Simulation summary

- hydroxylated monoclinic ($\bar{1}$11) HfO$_{2}$ with surface densities of 2.3 × 10¹⁴ cm⁻² terminal OH, 2.3 × 10¹⁴ cm⁻² bridging OH and 2.3 × 10¹⁴ cm⁻² H$_{2}$O, surface O atom (bonded to H and 3 Hf; donating an H bond to S; 1.3 Å below the adsorbate-free surface's top heavy atom) beside reacted H2S (split into SH (on Hf) and H (on O)), areal coverage of 0.76 per square nanometer: r2SCAN on r2SCAN+rVV10 geometries (remark: other products may be lower) net Bader charge of the oxygen atom in the ground state -1.36 e, O Bader charge (core-hole state, incl. hole charge) -0.90 e